Computed values

| formula | case | functional | remark | result |
|---|---|---|---|---|
| SiO2(101) (α-cristobalite, single SiOH: 4.9 nm⁻²) | N atom (in C9H27N3Sn; bonded to H, 2 C and Sn; donating an H bond to O) of reacted Sn(iPr)(NMe2)3 (turned into C9H27N3Sn (with H2 from the slab, on O)), θ = 0.61 nm⁻² | r2SCAN ΔSCF on r2SCAN+rVV10 geometries | its lab check passed, but had no case like this; other products may be lower | nitrogen 1s ionisation energy referred to the adsorbate-free surface's vacuum level after calibration against a single measured line 405.72 eV |
| (0001) surface of β-Si3N4 with NH2 and NH coverages of 6.0 and 6.0 nm⁻² | N atom (in C7H13HfN2; bonded to 2 C and Hf; accepting an H bond from N) of the adsorbed product of the step N-Hf(C5H5)(NMe2)2* + NH3 → N-Hf(C5H5)(NH2)(NMe2)* + HNMe2 (earlier: HfCp(NMe2)3 binds at N-H and loses NMe2 as HNMe2), θ = 0.67 nm⁻² | PBEsol ΔSCF on r2SCAN+rVV10 geometries | its lab check passed, but had no case like this; the product may have lower forms | nitrogen 1s ionisation energy referred to the adsorbate-free surface's vacuum level after calibration against a single measured line 402.00 eV; binding energy offset of the nitrogen 1s photoemission peak from the substrate's own peak 1.45 eV |
| clean AlN(10-10) | surface N atom (bonded to 3 Al, and to C of the adsorbate; 0.2 Å above the adsorbate-free surface's top heavy atom) beside intact adsorbed acetylacetone (enol), θ = 1.08 nm⁻² | HSE06 ΔSCF on r2SCAN+rVV10 geometries | its lab check passed, but had no case like this; at best metastable, as a reacted form is lower | nitrogen 1s ionisation energy referred to the adsorbate-free surface's vacuum level after calibration against a single measured line 402.63 eV; binding energy offset of the nitrogen 1s photoemission peak from the substrate's own peak 1.51 eV |
| adsorbate-free Ru(0001) | N atom (bonded to 3 C, and to Ru of the surface) of intact adsorbed NMe3, θ = 0.99 nm⁻² | PBEsol ΔSCF on r2SCAN+rVV10 geometries | its lab check passed, but had no case like this | N 1s binding energy (referenced to the Fermi level, calibrated to one measured line) 400.21 eV |